Computed values

According to HSE06+D3, AuClS2 (C2221) (+1% [100] uniaxial strain, lateral dimensions fixed) has a calculated Eg (direct) of 1.901 eV, a median optical excitation energy of 3.222 eV, an E(ε) − E(0) of 0.747 meV/atom and a σ (uniaxial, tension positive) of 1.072 GPa.

According to evGW@r²SCAN, C2N4Si (Pn-3m) ((111) biaxial strain, ε = +1.2%) (remark: doubtful: the step to a band edge, which was taken from another method's bands, may not hold here) has a calculated Eg (direct) of 7.125 eV.

According to GW (G0W0@r²SCAN), Cs2SrSnGeSe4 (Cm) has a calculated Eg (direct) of 1.928 eV.

At the PBEsol+D3(BJ) level, C2H6Se6 (P21/c) (uniaxially strained by -0.5% along [010]) shows a calculated Eg (direct) of 0.684 eV.